First-principles data

YIn5 [Cmmm] by r2SCAN meta-GGA → states at the Fermi level 0.47 per eV per atom